Calculated properties

## clean Si₀.₇₅Ge₀.₂₅(001)-(2×1) surface, pseudomorphically strained to Si (−1.0% strain), reaction Se (adatom) + Si (top layer) → Se (top layer) + Si (adatom) (an adatom's exchange into the top layer), 2.36 nm² cell
transition-state theory on HSE06-D3(BJ)//r2SCAN+rVV10 results
remark: not checked against measurements; a bare dimer is flat rather than buckled in some state; one random arrangement of the alloy
log10 of the rate constant of crossing the barrier in s⁻¹ (400 °C): 1.0
log10 of the rate constant of crossing the barrier in s⁻¹ (600 °C): 3.7
log10 of the rate constant of crossing the barrier in s⁻¹ (800 °C): 5.5
log10 of the rate constant of crossing the barrier in s⁻¹ (1000 °C): 6.6

## H-passivated Si(100)-2×1 surface made up of H–Si–Si–H dimers, gain peak (mostly the umbrella of CH3 bonded to C) in the infrared difference spectrum (after less before, reacting groups only, field normal to the surface, 20 cm-1 line width) of the step Si-H* + Ir(acac)3 → Si-Ir(acac)2* + Hacac, 1.2 nm² cell
r2SCAN+rVV10 results
remark: the product may have lower forms
harmonic wavenumber: 1373 cm-1

## Si vacancy with added 3 H near the interface of Si₄O₅N₂ on Si(001), 1.0 Å into the Si from interface 1
TASK results
remark: one site in one model; one charge is only metastable; the same calculation in HSE06 missed its lab check
transition level above valence band of Si (+2/+1): -1.59 eV

## In-Zn-O in the amorphous phase (In:Zn at. ratio 1:2), O atom (bonded to 2 In and 2 Zn; 3.64 Å from the defect) at interstitial H (charge -1; as a hydroxyl; nearest metals Zn at 2.2 Å, Zn at 2.2 Å, Zn at 2.6 Å, In at 2.7 Å and In at 2.9 Å)
DFT-r2SCAN results
remark: not checked against measurements; a learned potential made the glass; it may ionize in a larger cell; metals trap two of the electrons, and in HSE06 such forms are almost never as stable as charge +1; without the cell's charged background, about 0.2 eV higher per unit of positive charge; with the core hole its sign may differ
initial-state O 1s binding-energy shift (relative to its element's mean in the defect-free film): -0.01 eV
initial-state O 1s binding-energy shift (relative to the same atom without the defect): -0.02 eV

## initially bare Al(110), then modified (added Br: 8.9 per nm²), recoil ejection of Br from the surface, kick along the outward normal to the Br atom, which has 1 Br-Al bond to the surface and is outermost, 0.90 nm² cell at 0 K, one trajectory after a recoil of 2.707 eV
r2SCAN molecular dynamics results
angle of its flight from the normal (as the Br3Al comes clear): 29 degrees
kinetic energy of its lateral motion (as the Br3Al comes clear): 0.03 eV
kinetic energy of its rotation and vibration (as the Br3Al comes clear): 0.71 eV
kinetic energy of the slab (as the Br3Al comes clear): 0.47 eV
largest displacement in the slab (as the Br3Al comes clear): 1.06 Å

## amorphous In-Ga-Zn oxide (In:Ga:Zn = 2:1:3), In atom (bonded to 6 O; 2.91 Å from the defect) at interstitial H (charge +1; as a hydroxyl; nearest metals Ga at 2.2 Å, Zn at 2.4 Å, Zn at 2.6 Å, Ga at 2.9 Å and In at 2.9 Å)
LAK on r2SCAN geometries results
remark: such values missed their lab check, which had only other elements; a learned potential made the glass
quadrupole coupling C_Q of ¹¹⁵In: 152 MHz

## Nb (space group No. 229), manganese hopping between interstitial positions
RPBE on r2SCAN geometries results
remark: not checked against measurements; a lower path may be missing; activation energies built on it missed their lab check
migration barrier (in all three dimensions): 0.13 eV

## the reaction Ru(CH2CHCHCH2)(PhEt)* + O* → Ru(PhEt)* + CH2CHCHCH2O* on Ru(0001) precovered with 5.0 O per nm², 1.59 nm² cell, PhEt: ethylbenzene
harmonic transition-state theory on optB88-vdW//rev-vdW-DF2 results
remark: the same calculation in rev-vdW-DF2 missed its lab check on clean surfaces' barriers; a pose with a barely broken bond is lower; an adsorbed state may be short-lived; the barrier may be far too high, as the path may not begin at the reactant's lowest pose; only an estimate, as no saddle converged; may be too fast, as any rise to the separated fragments isn't counted
log10 of the forward rate constant in s⁻¹ (200 °C, per site at unit coverages): -6.7
log10 of the forward rate constant in s⁻¹ (300 °C, per site at unit coverages): -3.1
log10 of the forward rate constant in s⁻¹ (400 °C, per site at unit coverages): -0.5

## a 2-atom Mn cluster on bare C54-TiSi2(001), lowest flat-lying form
r2SCAN+rVV10 results
remark: the thin slab distorts; the surface is metastable, as it has a lower form
shortest Mn-Mn distance within the cluster: 2.85 Å
shortest distance to a surface Si atom: 2.41 Å
net Bader charge on the cluster: 0.29 e
net Hirshfeld spin moment on the cluster: 8.0 μB
adhesion energy against the free cluster frozen in this shape (positive if bound): 5.23 eV

## In-Zn-O in the amorphous phase (In:Zn at. ratio 5:1), O atom (bonded to 4 In; 3.28 Å from the defect) at an O vacancy holding one H (charge +1; as H on metal; the missing O was bonded to 1 In and 2 Zn; nearest metals Zn at 1.8 Å, Zn at 1.9 Å, In at 2.0 Å, In at 3.2 Å and In at 3.7 Å)
HSE06 on r2SCAN geometries results
remark: such values missed their lab check; a learned potential made the glass
quadrupole coupling C_Q of ¹⁷O: 3.41 MHz

## electron-attachment-induced cleavage of vapor-phase NbF₅(AsH₃) into neutral NbF₄(AsH₃) and the atomic fluorine anion
CCSD(T)//ωB97X-D3(BJ) results
remark: not checked against measurements
thermochemical threshold energy at 0 K: 2.03 eV

## aqueous-phase conversion of [Mo(H₂O)₆]³⁺ to [Mo(C₂O₄)(H₂O)₄]⁺ by uptake of C₂O₄²⁻ and loss of 2 H₂O, ligand, in any protonation state: oxalate
ωB97M-V/C-PCM//B3LYP-D4 with no outer waters results
remark: the same calculation in ωB97M-V/SMD missed its lab check
log10 of the binding constant at 25 °C: 36.5